According to MS-B86bl, As1 P1 Ta2 (Imm2, #44) (Imm2 order with 17% unlike pairs) (remark: doubtful: it includes the strain energy of another functional's geometry) has a formation energy of -0.7 eV/atom.